Calculated properties

magnesium zinc bromide (MgZnBr4) (space group P2/m) by PBE+D3(BJ) => mean Br-site bond distance (CN = 3) 2.648 angstrom
copper gallium bromide (CuGaBr4) (space group P2/m) by PBE+D3(BJ) => mean Br-site bond distance (CN = 3) 2.613 angstrom